First-principles data

pristine β-Si$_3$N$_4$(0001), C atom (in C4F5; bonded to F and 2 C, and to N of the surface) of reacted octafluorocyclobutane (split into C4F5 (on N and Si) and 3 × F (on Si)), θ = 0.67 nm⁻² by r2SCAN ΔSCF on r2SCAN+rVV10 geometries (remark: not checked against measurements; the surface is metastable, as it has a lower form; other products may be lower) → core-level C 1s binding-energy shift (relative to C bonded to 2 F and 2 C in gaseous C4F8) -2.13 eV, initial-state part of the C 1s shift (relative to C bonded to 2 F and 2 C in gaseous C4F8) -0.39 eV, final-state (screening) part of the C 1s shift (relative to C bonded to 2 F and 2 C in gaseous C4F8) -1.74 eV
amorphous HfO$_2$ bearing 6.7 OH groups per square nanometer, C atom (in a molecule with no bond to the surface; bonded to H, C and S; one of 2 alike) of intact adsorbed thiophene, θ = 0.84 nm⁻² by PBEsol ΔSCF on r2SCAN+rVV10 geometries (remark: not checked against measurements; one small patch, and a learned potential made the glass) → core-level C 1s binding-energy shift (relative to C bonded to H, C and S in gaseous thiophene) -1.20 eV